First-principles data

According to LDA, wurtzite GaN co-doped with Sr (8.33% of cation sites) and Ti (8.33% of cation sites) (unstressed single-domain crystal, disorder represented by a single Ga40Sr4Ti4N48 quasirandom cell) (remark: the same calculation in r2SCAN+rVV10 missed its lab check) has a piezoelectric coefficient d33 of 4.3 pm/V, a piezoelectric coefficient d31 of -2.0 pm/V, a piezoelectric coefficient d15 of -4.4 pm/V and an effective thin-film piezoelectric constant d33,f, clamped in plane, along c of 2.93 pm/V. According to r2SCAN+rVV10, polar orthorhombic (Pca21) HfO2 with Dy on 6.25% of the cation sites and compensating vacancies on 1.56% of the O sites (mechanically free, single Hf30Dy2O63 SQS, monodomain, long axis as 1, polarization as 3, sign of P taken from the fluorite reference) (remark: not checked against measurements) has a piezoelectric coefficient d33 of -2.2 pm/V, a piezoelectric coefficient d31 of -2.0 pm/V, a piezoelectric coefficient d32 of -2.1 pm/V, a piezoelectric coefficient d15 of -2.2 pm/V, a piezoelectric coefficient d24 of 6.6 pm/V and an effective thin-film piezoelectric constant d33,f, clamped in plane, along c of -3.54 pm/V.